{"formula": "RbKLi2Se2", "sg": "#99", "case": "(110) plane strained biaxially by -3%", "xc": "r²SCAN", "energy difference ΔE with respect to the unstrained lattice [meV/atom]": 9.023, "average in-plane stress (tensile positive) [GPa]": -2.022}
{"formula": "Si3C2Ge", "sg": "#119", "case": "(100) plane strained biaxially by +3%", "xc": "HSE06", "remark": "doubtful", "energy difference ΔE with respect to the unstrained lattice [meV/atom]": 16.08}
{"formula": "Cu2ZnSiS2Te2", "sg": "#5", "case": "(001) plane strained biaxially by -0.75%", "xc": "PET-MAD-S 1.6 (machine-learned potential)", "energy difference ΔE with respect to the unstrained lattice [meV/atom]": 0.793, "average in-plane stress (tensile positive) [GPa]": -0.784}
{"formula": "SrLi2SiTe4", "sg": "#121", "case": "(001) plane strained biaxially by +1.6%", "xc": "MACE-MPA-0 (machine-learned potential)", "energy difference ΔE with respect to the unstrained lattice [meV/atom]": 2.044, "average in-plane stress (tensile positive) [GPa]": 0.671}